crystal	symmetry	case	functional	result
Mo3ReS5Se3	Pm	+1% uniaxial strain along [010]	PBE+D3(BJ)	longest Re bond length in the first coordination shell 2.505 Å; strain averaged over the two transverse directions -0.231 %
ReMoS$_{2}$Te$_{2}$	#6	at a pressure of 8 GPa	PBE+D3(BJ)	longest Re bond length in the first coordination shell 2.796 Å; volumetric change -10.38 %
TcReB$_{4}$	#12	ε$_{biax}$ = -0.75% in the (001) plane	GGA-PBEsol	longest Re bond length in the first coordination shell 2.242 Å; out-of-plane strain normal to (001) 0.378 %